DFT results

Pb2SSe (space group Pmn21)
functional: MACE-MPA-0 (machine-learned potential)
G_H: 19.12 GPa
aggregate Young's modulus Y (VRH): 49.31 GPa
VRH Poisson's ratio: 0.289
v_L (polycrystal): 2.925 km/s
transverse elastic wave velocity in the polycrystal: 1.592 km/s
Debye temperature Θ_D from the average sound velocity: 172.3 K

ZnBeSe₂ (space group Cm), point defect Seᵢ⁰, 32-atom supercell, referenced to the pure elements
functional: r2SCAN
energy of formation: 2.67 eV

BeP₂ (space group P2₁/c), (0 0 1)-oriented surface, d_slab = 3.4 Å
functional: rSCAN
conduction band minimum below the vacuum level: 4.62 eV

PtSbAs (space group P2₁3), (0 0 1)-oriented surface, d_slab = 6.2 Å
functional: r2SCAN
γ_surf: 0.89 J m⁻²